DFT results

defect chalcopyrite ZnGa2S4; PBEsol-1/2; bandgap calculated with the PBEsol-1/2 method: 3.54 eV